Calculated properties

iron [Fm-3m, No. 225], substitutional Cu, 1-in-27 replacement
functional: DFT (PBEsol)
remark: doubtful
ΔE_sub: 0.64 eV

TaWSe4 [P-6m2, No. 187], Nb replacing W, 1-in-4 replacement
functional: PBE+D3(BJ)
ΔE_sub: -0.94 eV